First-principles data

At the GGA-PBEsol level, TaWN (P4/nmm) shows a lowest optical phonon at the zone centre (negative if imaginary) of 110.9 cm⁻¹, a resistivity from phonons at 300 K (in the basal plane) of 9.003 μΩ cm, a resistivity from phonons at 300 K (along c) of 43.68 μΩ cm, an electron-phonon coupling constant λ of 0.407 and an electrons' mean free path at 300 K of 15.96 nm. According to GGA-PBEsol, ilmenite-type MnSnO$_3$ (remark: not the ground state) has a lowest optical phonon at the zone centre (negative if imaginary) of 124.3 cm⁻¹. According to rVV10, SbS2 (C2/m) (+0.5% biaxial strain in the (001) plane) has a lowest optical phonon at the zone centre (negative if imaginary) of 23.09 cm⁻¹. At the MEAM (force field) level, Ti (P6/mmm) (+1.5% uniaxial strain along [0001], other dimensions held) shows a lowest optical phonon at the zone centre (negative if imaginary) of 77.93 cm⁻¹. At the GGA-PBEsol level, Ru$_2$CuAl$_6$ (P-3m1, trigonal) shows a lowest optical phonon at the zone centre (negative if imaginary) of 59.76 cm⁻¹, a resistivity from phonons at 300 K (in the basal plane) of 21.45 μΩ cm, a resistivity from phonons at 300 K (along c) of 31.42 μΩ cm, an electron-phonon coupling constant λ of 0.627 and an electrons' mean free path at 300 K of 5.433 nm. According to r²SCAN, Pd$_5$Ag$_3$ (Cmmm, orthorhombic) ([010] axis strained uniaxially by +1.6%) has a lowest optical phonon at the zone centre (negative if imaginary) of 87.43 cm⁻¹. According to r2SCAN+rVV10, SnSTe (C2/m) (+1.6% biaxial strain in the (100) plane) has a lowest optical phonon at the zone centre (negative if imaginary) of 60.33 cm⁻¹. According to PET-MAD-S 1.6 (machine-learned potential), Pd$_3$PtSn$_4$ (Pm, monoclinic) has a lowest optical phonon at the zone centre (negative if imaginary) of 68.09 cm⁻¹.